When HCl on β-Si$_3$N$_4$(0001) with surface coverages of 6.0 NH$_2$/nm² and 6.0 NH/nm² (molecular adsorbate, areal density 0.67 nm⁻²) is calculated with r²SCAN+rVV10 (remark: at best metastable, as a reacted form is lower in r2SCAN+rVV10), the minimum nonbonded Cl(ads)···H(surf) distance is 2.83 Å and the largest-magnitude change in Cl-H bond length on adsorption (signed) is 0.003 Å.